DFT results

| compound | symmetry | theory | hole mass (harmonic mean over directions) [m_e] |
|---|---|---|---|
| NbVO$_{5}$ | No. 8 | PBE | 2.276 |